triclinic MoWO<sub>6</sub> (P-1, triclinic) was studied in DFT (PBEsol), where its mean Mo–neighbor distance (6 nearest neighbors) equals 1.923 Å.
Within PBE+D3(BJ), monoclinic Mo<sub>4</sub>S<sub>3</sub>Se<sub>2</sub>Te<sub>3</sub> (Cm, monoclinic) is found to have a mean Mo–neighbor distance (6 nearest neighbors) of 2.553 Å.
Li4Hf2MoWO12 (C2) was studied in DFT (PBE), where its mean Mo–neighbor distance (6 nearest neighbors) equals 1.939 Å and its mean W–neighbor distance (6 nearest neighbors) equals 1.946 Å.
monoclinic MoIrO<sub>4</sub> (P2<sub>1</sub>/c, monoclinic) was studied in DFT (PBEsol), where its mean Mo–neighbor distance (6 nearest neighbors) equals 1.975 Å.
Within r2SCAN meta-GGA, W4NbMoC6 (Cm) is found to have a mean Mo–neighbor distance (6 nearest neighbors) of 2.213 Å and a mean Nb–neighbor distance (6 nearest neighbors) of 2.244 Å.
Within r2SCAN+D3(BJ), NbMoWReS8 (Pmm2) is found to have a mean Mo–neighbor distance (6 nearest neighbors) of 2.412 Å.
Within DFT (PBE), orthorhombic HfMoWTiO<sub>8</sub> (Pmmm, orthorhombic) is found to have a mean Mo–neighbor distance (6 nearest neighbors) of 2.058 Å.
monoclinic Ta<sub>4</sub>NbMoC<sub>6</sub> (Cm, monoclinic) was studied in r2SCAN meta-GGA, where its mean Mo–neighbor distance (6 nearest neighbors) equals 2.241 Å and its mean Nb–neighbor distance (6 nearest neighbors) equals 2.241 Å.
Within r2SCAN meta-GGA, monoclinic Zr<sub>2</sub>Mo<sub>3</sub>WN<sub>6</sub> (Cm, monoclinic) is found to have a mean Mo–neighbor distance (6 nearest neighbors) of 2.231 Å and a mean W–neighbor distance (6 nearest neighbors) of 2.212 Å.
Within PBE+D3(BJ), NbMoWS6 (P1) is found to have a mean Mo–neighbor distance (6 nearest neighbors) of 2.408 Å.
Within r2SCAN+D3(BJ), monoclinic NbMoS<sub>2</sub>Se<sub>2</sub> (Pm, monoclinic) is found to have a mean Mo–neighbor distance (6 nearest neighbors) of 2.480 Å.